{"formula": "Ruddlesden-Popper Ca2TiO4", "case": "stress-free", "xc": "PBEsol", "remark": "not checked against measurements", "energy relative to 1 perovskite CaTiO3 + 1 rock-salt CaO [meV per formula unit]": 122.6}